Crystal & System & Functional & r(Al-Br) (center to ligand) [Å] & Aluminum–iodine distance [Å] & Angle Br-Al-Br [deg] & Br–Al–I interatomic angle [deg] \\
\hline
gaseous AlBr2I & name: dibromoiodoaluminium & ωB97X-D3(BJ) & 2.223 & 2.420 & 119 & 120 \\